Computed values

At the LAK ΔSCF on r²SCAN geometries level, a Ga atom (with a share of the trapped electrons; neighbours O at 1.91, 1.92 and 2.05 Å; nearest metal Zn at 2.42 Å; 4.29 Å from the defect) at interstitial H (charge -1; as a hydroxyl; nearest metals Zn at 2.4 Å, Zn at 2.5 Å, Ga at 2.6 Å, Ga at 2.7 Å and Zn at 2.7 Å) in gallium zinc oxide (amorphous, 1 Ga per 1 Zn) (remark: not checked against measurements; a learned potential made the glass; metals trap two of the electrons; includes a lasting rearrangement of the glass; without the cell's charged background, about 0.2 eV higher per unit of positive charge) shows a Ga 2p core-level shift (CLS) from the mean Ga binding energy in the pristine film of -0.54 eV.
According to ωB97M-V//ωB97X-D3(BJ), the precursor complex in the gas-phase ligand metathesis of WH(CH3)5 with AlH3 giving WH2(CH3)4 and AlH2(CH3) (2S+1 = 1) (remark: not checked against measurements) has an enthalpy minus the summed enthalpies of the isolated reactants, all at 298 K of -135.8 kJ/mol.
At the PBEsol on rescaled r²SCAN geometries level, a free-standing 0.41 nm thick (112) film of Pt2Si (I4/mmm) (2 atomic layers, 300 K, current along [1-10]) (remark: not checked against measurements) shows a width-normalized ballistic conductance at ΔEF = -0.2 eV of 3.25 G₀/nm, a width-normalized ballistic conductance at ΔEF = -0.1 eV of 3.34 G₀/nm, a width-normalized ballistic conductance at ΔEF = +0.1 eV of 3.44 G₀/nm and a width-normalized ballistic conductance at ΔEF = +0.2 eV of 3.36 G₀/nm.
According to HSE06, an O vacancy near the interface of SiO2 on the polar faces of 4H-SiC (model 3) (4.4 Å into the amorphous SiO2 from interface 2, the C face, (000-1), of 4H-SiC against SiO2, at a site bonded to 2 Si) (remark: one site in one model) has a net spin magnetic moment in charge state 0 of 0.00 μ_B and a nearest Si–Si spacing across the vacancy for q = 0 of 2.35 Å.
According to G0W0@ωB97X-D3(BJ)//ωB97X-D3(BJ), gaseous TaF4(NH2) (name: amidotetrafluorotantalum) (remark: not checked against measurements) has an electron binding energy of occupied level 1, numbered downward from the highest with degenerate levels taken together of 11.5 eV, an electron binding energy of occupied level 2, numbered downward from the highest with degenerate levels taken together of 14.6 eV, an electron binding energy of occupied level 3, numbered downward from the highest with degenerate levels taken together of 14.9 eV, an electron binding energy of occupied level 4, numbered downward from the highest with degenerate levels taken together of 15.2 eV, an electron binding energy of occupied level 5, numbered downward from the highest with degenerate levels taken together of 15.5 eV and an electron binding energy of occupied level 6, numbered downward from the highest with degenerate levels taken together of 15.6 eV.
At the RPBE//rev-vdW-DF2 level, the reaction Al(N(CH3)2)(MeCp)* → Al(N(CH3)2)* + (MeCp)* on Al-terminated D023-ZrAl3(110) (remark: this method puts whole depositions too far uphill) shows a reaction energy for separately adsorbed reactants and products of 0.30 eV.
According to PBEsol, the band of the symmetric N-H stretch of NH2 bonded to Hf (the higher in wavenumber of 2 such; one mode per cell) at the reacting site after the step N-HfCl2(NH2)* + NH3 → N-HfCl(NH2)2* + HCl (earlier: HfCl4 binds at N-H and loses Cl as HCl, then NH3 replaces the grafted group's Cl with NH2, releasing HCl) on β-Si3N4(0001) (NH2: 6.0 nm⁻², NH: 6.0 nm⁻²) (supercell cross-section 1.5 nm²) (remark: not checked against measurements; the product may have lower forms; rough, from few k-points) has an in-plane IR intensity per cell (x + y) of 62 km/mol.
At the one-shot HSE06 on r²SCAN+rVV10 orbitals and geometries level, a substrate-free Hf0.5Zr0.5O2 film 6 cation layers thick, cut parallel to the (110) plane of the tetragonal P42/nmc crystal (cations ordered in alternating Hf and Zr planes, 2 NH3 added to each face of the 26 Å² surface cell, Miller indices for a 3.6 × 3.6 × 5.2 Å cell) (remark: not checked against measurements; the bare film is only metastable; it may have no barrier to the lower form; only metastable) shows an adsorption energy per NH3 relative to the bare film (negative if favorable) of -0.633 eV.